amorphous InGaZnO<sub>4</sub>, Ga atom (bonded to 4 O; 3.71 Å from the defect) at an O vacancy holding two H (charge +2; as one H on metal and a hydroxyl; the missing O was bonded to 2 Ga and 1 Zn; nearest metals Ga at 1.8 Å, Ga at 1.9 Å, Zn at 2.5 Å, Zn at 3.9 Å and Ga at 3.9 Å)
functional: HSE06 on r2SCAN geometries
remark: such values missed their lab check; a learned potential made the glass; the sign means little, as η is near 1
⁷¹Ga quadrupolar coupling constant C_Q: 13.3 MHz

β-Si<sub>3</sub>N<sub>4</sub> [P6<sub>3</sub>/m], vacant N site, charge +2, spin 1/2, on the N site with 3 Si at a mean 1.73 Å, about Cs symmetry, nucleus: N with 3 Si at 1.68 to 1.76 Å, 1.68 Å from the atom with the most spin, mean of 4 alike
functional: hybrid DFT (HSE06)
remark: this charge is never the stable one
¹⁴N principal hyperfine coupling constant (smallest in magnitude): 3.23 MHz
¹⁴N A-tensor eigenvalue of intermediate magnitude: 3.28 MHz
principal ¹⁴N hyperfine coupling constant of largest magnitude: 6.87 MHz
core contribution to A<sub>iso</sub>(¹⁴N): -1.00 MHz

α-quartz GeO2 [P3121], Sn on Ge's site, with the pure elements as reservoirs
functional: rev-vdW-DF2 with HSE06 band edges
remark: not checked against measurements
formation energy (E<sub>F</sub> = E<sub>g</sub>/2): 0.79 eV
equilibrium charge state for a mid-gap Fermi level: 0.00 e

the gas-phase dissociation InHFCl⁻ → InHF⁻ + Cl
functional: ωB97M-V//ωB97X-D3(BJ)
remark: not checked against measurements
fragmentation energy at 0 K: 3.55 eV

zinc-blende ZnS, P interstitial migration, path: the lowest for long-range travel, charge -1
functional: DFT-PBEsol
remark: a rival form or path lies close; not checked against measurements
ΔV<sub>m</sub> (> 0 if the migration barrier rises under compression): -0.4 Å³
lowest slope of migration energy vs. tensile biaxial strain in the (001) plane among hop orientations: -55 meV/%
strain derivative of the migration barrier for biaxial strain in the (001) plane (tensile positive), maximum over orientations: 74 meV/%
lower limit over orientations of the slope of hopping barrier versus tensile strain, uniaxial loading along [110]: -32 meV/%
highest change in migration barrier per unit tensile strain over all orientations, uniaxial stress along [110]: 76 meV/%

alpha-Al<sub>2</sub>O<sub>3</sub> [R-3c], Al-site Si, charge 0, spin 1/2, about C3 symmetry, nucleus: O with 1 Si at 1.73 Å and 3 Al at 1.88 to 2.10 Å, 1.73 Å from the atom with the most spin, mean of 3 alike
functional: r2SCAN on HSE06 geometries
remark: this charge is never the stable one
spin density integrated over the atom's Voronoi cell: 0.048 electrons

the aqueous cleavage of the Si-N bond of SiF3-NHSiH3 (a cluster model of silicon nitride) by H2SO4, 3 further explicit waters, etchant at 1 mol/L, its parts already together, associative path
functional: ωB97M-V/SMD//B3LYP-D4
remark: this method missed its lab check
Gibbs free energy of the reactant complex relative to the separated reactants at 25 °C: 31.2 kJ/mol
activation free energy from the separated reactants to the first transition state (Si–O bond formation) at 25 °C: 40.6 kJ/mol
relative Gibbs energy of intermediate 1 (adduct, 25 °C, separated reactants = 0): 30.5 kJ/mol
free energy of the hydrogen-transfer transition state TS2 with respect to the isolated reactants at 25 °C: 36.1 kJ/mol
relative Gibbs energy of the adduct INT2 (25 °C, separated reactants as zero): -0.3 kJ/mol
product-complex free energy at 25 °C, referenced to the free reactants: -34.3 kJ/mol

Ta<sub>2</sub>N [P-31m], O interstitial migration, rate-limiting transition state for 3D diffusion, O with 4 Ta and 3 N neighbors
functional: DFT (r2SCAN)
lower vibrational energy ħω of O perpendicular to the migration path (host atoms fixed): 83 meV
upper local-mode energy ħω_⊥ of oxygen transverse to the path (frozen host): 89 meV